We ran rev-vdW-DF2 on a phosphorus substitutional on germanium (next to 1 Ge, 1 Si and 2 Sn) in monoclinic ordered Sn0.4Si0.2Ge0.4 [Cm] (12.5% P substitution) and found that its electronic DOS in a window of about ±0.4 eV centered on the Fermi energy is 0.241 states/eV per atom.
When cubic ordered TiMnCoSn0.25Ge0.75 [P-43m] is calculated with SOGGA, the cell volume per atom is 12 Å³ per atom.
When N substituting for C in RbCuC2 [P42/mmc] (1 in 16) is calculated with r²SCAN+rVV10, the theoretical largest energy gap near the Fermi level is 1.677 eV and the theoretical HOMO-LUMO energy gap ΔE_HL is 0.000 eV.
When La8As3PSe4 [C2] is calculated with optPBE-vdW, the electronic DOS in a window of about ±0.4 eV centered on the Fermi energy is 0.460 states/eV per atom.
When monoclinic NbLaCaBaO6 [Cm] is calculated with SCAN+rVV10 (remark: doubtful: it includes the strain energy of another functional's geometry), the mixing energy relative to Ba2LaNbO6 and Ca2LaNbO6 in the C2/m structure is 14.76 meV per atom.
When orthorhombic W9V2Nb [Immm] is calculated with PET-OMAD-S (machine-learned potential), the bulk modulus is 264 GPa.
We ran HSE06 on tetragonal ordered Mg0.5Cd0.5Se [I-42d] and found that its lattice parameter along the a axis is 6.041 Å, its unit-cell edge length c is 12.11 Å, its crystallographic density D_x is 4.428 g/cc, its average nearest-neighbor distance ⟨d_NN⟩ is 2.598 Å and its mean nearest-neighbour (NN) distance of selenium for a coordination number of 4 is 2.619 Å.
When monoclinic BiAc2Li4Rb2Sb3 [Cm] is calculated with r²SCAN (remark: doubtful), the CBM effective mass is 0.66 m_e.